Simulation summary

compound, space group, functional, energy of formation [eV/atom]
La3Th4Ga3, P4bm, r2SCAN meta-GGA, -0.34